{"compound": "Ni7Al", "space_group": "I4/mmm", "system": "-0.75% biaxial strain in the (100) plane", "method": "DFT (r2SCAN)", "lowest Γ-point phonon frequency excluding acoustic modes (imaginary reported as negative) [cm-1]": 154.4}